Formula	Symmetry	Method	Result
MnNiGa2	P4/mmm	DFT (r2SCAN)	Bader partial charge averaged over Mn sites 0.30 e; Bader partial charge averaged over Ni sites -0.35 e; Bader partial charge averaged over Ga sites 0.03 e
Ge2MnTi6	P-62m, hexagonal	DFT (r2SCAN)	titanium 3d occupation number per atom 2.9; occupied Ti 3d band center relative to the Fermi level -1.40 eV; manganese 3d occupation number per atom 5.9; occupied Mn 3d band center relative to the Fermi level -2.12 eV; germanium 4s occupation number per atom 1.4; occupied Ge 4s band center relative to the Fermi level -8.98 eV